With N12, we obtain for the (100) YAgS₂ surface (space group P2/m, No. 10) (d_slab = 13.0 Å) (remark: doubtful: it includes the strain energy of another functional's geometry) a surface formation energy of 0.3 J m⁻².
Calculations on the (010) Sc₃Ir₂Co surface (space group Cmmm, No. 65) (d_slab = 13.4 Å) with r²SCAN+rVV10 (remark: doubtful: it includes the strain energy of another functional's geometry) yield a surface formation energy of 2.3 J m⁻².
With r2SCAN, we obtain for the (010) Sr₂PtZn surface (space group Amm2, No. 38) (d_slab = 6.7 Å) a surface formation energy of 0.7 J m⁻².
Calculations on the (001) WAlO₄ surface (space group P2₁/c, No. 14) (d_slab = 10.0 Å) with LDA (remark: doubtful: it includes the strain energy of another functional's geometry) yield a surface formation energy of 1.8 J m⁻².
With PET-OMAD-S (machine-learned potential), we obtain for the (100) surface of LaPtBN (space group P4/nmm) (5.7 Å film) a surface formation energy of 1.4 J m⁻².
With HSEsol, we obtain for the (110) MoRh₂Zn surface (space group P4/mmm, No. 123) (d_slab = 7.9 Å) (remark: doubtful: it includes the strain energy of another functional's geometry) a surface formation energy of 2.6 J m⁻².
Calculations on the (110) SrLaCoH₆ surface (space group F4̄3m, No. 216) (d_slab = 5.1 Å) with PBEsol yield a surface formation energy of 0.8 J m⁻².
With PBEsol, we obtain for the (100) MgPbS₂ surface (space group C2/m, No. 12) (d_slab = 22.5 Å) a surface formation energy of 0.2 J m⁻².
Calculations on the (100) Ca₂PtAu surface (space group P2₁/m, No. 11) (d_slab = 10.8 Å) with PBEsol yield a surface formation energy of 0.6 J m⁻².
Calculations on the (010) surface of CrRh5 (space group Cmmm) (5.6 Å film) with SevenNet-l3i5 (machine-learned potential) yield a surface formation energy of 2.2 J m⁻².
With PET-OMat-S (machine-learned potential), we obtain for the (10-10) surface of YZn2Ga (space group P63/mmc) (7.4 Å film) a surface formation energy of 1.1 J m⁻².
Calculations on the (010) PdNiGe₂ surface (space group P2₁/m, No. 11) (d_slab = 5.3 Å) with HSE06 (remark: doubtful: it includes the strain energy of another functional's geometry) yield a surface formation energy of 1.3 J m⁻².